Calculated properties

MS2 gives Nb2ZrPdSi4 (Pm) (on the lattice of Nb2TiPdSi4) a theoretical band gap of 0.00 eV.

HSE06+D3(BJ)-ATM predicts that monoclinic Hg1 S3 Te1 Zn3 (Cm, no. 8) (-1.5% uniaxial strain along [001]) has a theoretical band gap of 1.01 eV.

HSE06@PBE gives rhombohedral Cd1 Mg1 S2 (R3m, no. 160) (+2% biaxial strain in the (0001) plane, other dimensions held) a theoretical band gap of 2.78 eV.

GGA-PBE gives tetragonal Hg2 Se1 Te1 (P-4m2, no. 115) (-4.5% uniaxial strain along [001], other dimensions held) a theoretical band gap of 0.00 eV.

HSE06 gives orthorhombic O4 Si1 Ti1 (Cmmm, no. 65) (+1.6% biaxial strain in the (001) plane) a theoretical band gap of 2.66 eV.

HSE06@PBE gives a 2D form of Ge1 Se1 Sn1 Te1 (-0.8% uniaxial strain along a shortest lattice vector) a theoretical band gap of 0.79 eV.

mBJ predicts that orthorhombic Hf1 O8 Si1 Zr2 (C222, no. 21) has a theoretical band gap of 4.21 eV.

PW91 predicts that rhombohedral C1 Hf1 Si1 Ti1 (R3m, no. 160) (at 6 GPa) has a theoretical band gap of 0.00 eV.

Experiment gives PbTe (Fm-3m) a band gap of 0.29 eV (bulk). HSE06 predicts that altaite (PbTe) has a theoretical band gap of 1.09 eV.

When unstrained Al2O3 (phase not stated) is measured, the band gap is 9.0 eV (bulk). r²SCAN predicts that κ-Al2O3 (+1% biaxial strain in the (001) plane) has a theoretical band gap of 5.83 eV.

HSE03 predicts that cubic In1 N1 Ti3 (Pm-3m, no. 221) has a theoretical band gap of 0.00 eV.

B3LYP predicts that HfZr2TiO8 (P2) has a theoretical band gap of 4.78 eV.